DFT results

## NiCo₂TiSi₂ (Pmn2₁, orthorhombic)
r2SCAN results
N(E) within ~0.4 eV of EF: 0.714 states/eV per atom

## Mo₂Nb₃HfN₆ (P3m1, trigonal), O on the N site (ON) (site 5 of 6), doped with 4.17% oxygen
r2SCAN-L results
N(E) within ~0.4 eV of EF: 0.436 states/eV per atom

## Ca3MgAg2 (P4/mmm), neutral Ca vacancy (8-fold site), 24-atom cell
r2SCAN results
N(E) within ~0.4 eV of EF: 0.669 states/eV per atom

## Bi₃In₃Zr₁₀ (P6̄2m, hexagonal), neutral Zr monovacancy (VZr) (8-fold site), 32-atom host supercell
PBEsol results
N(E) within ~0.4 eV of EF: 0.769 states/eV per atom

## cubic perovskite BaMoO3 (Pm-3m)
HSE06 results
N(E) within ~0.4 eV of EF: 0.302 states/eV per atom

## BiBa₄TeO (Cmcm, orthorhombic), neutral Ba monovacancy (VBa) (13-fold site), 28-atom host supercell
r2SCAN results
N(E) within ~0.4 eV of EF: 0.451 states/eV per atom

## InHf₂C MAX phase
r2SCAN results
N(E) within ~0.4 eV of EF: 0.250 states/eV per atom

## Pd₇Y (Fm3̄m, cubic), neutral Y monovacancy (VY), 32-atom host supercell
r2SCAN+SOC results
remark: doubtful
N(E) within ~0.4 eV of EF: 1.126 states/eV per atom

## InCa₃NSb₂ (Immm, orthorhombic), Ge on the Sb site (GeSb), 1 out of 10
r2SCAN results
N(E) within ~0.4 eV of EF: 0.249 states/eV per atom

## InZr₆C (R3̄, rhombohedral), B on the C site (BC), 1 out of 4
PBEsol results
remark: doubtful: the average over energy may be far from the value at the Fermi level itself, and can even change the other way
N(E) within ~0.4 eV of EF: 0.999 states/eV per atom

## Pd9AgSn2 (P4/mmm)
HSE06 results
N(E) within ~0.4 eV of EF: 0.502 states/eV per atom

## ZrYHCl (R3m, rhombohedral), Bi on the Y site (BiY), 1 out of 7
r2SCAN results
N(E) within ~0.4 eV of EF: 0.520 states/eV per atom

## ZnY₆Te₂ (P6̄2m, hexagonal), neutral Y monovacancy (VY) (11-fold site), 27-atom host supercell
r2SCAN+SOC results
N(E) within ~0.4 eV of EF: 1.015 states/eV per atom

## Al₂AgZr₂ (P4/mbm, tetragonal), neutral Ag-on-Zr antisite defect (AgZr), 40-atom host supercell
LDA results
N(E) within ~0.4 eV of EF: 0.552 states/eV per atom

## Nb3Mo3SnGe (R3)
HSE06 results
N(E) within ~0.4 eV of EF: 0.325 states/eV per atom

## orthorhombic Co₂Si, Li on the Si site (LiSi), 1 out of 8
r2SCAN results
N(E) within ~0.4 eV of EF: 0.686 states/eV per atom
spin polarization near EF: -43.53 %
total spin moment per cell: 15.38 μ_B
largest local magnetic moment (spin contribution): 1.595 μ_B